Crystal & Space group & System & Method & DOS within ~0.4 eV of E$_F$ [states/eV per atom] \\
\hline
La$_2$Rh$_2$In$_3$ & No. 12 & gallium atom occupying an indium lattice site (next to 2 In, 6 La and 4 Rh), 8.33% Ga doping & GGA-PBEsol & 0.638 \\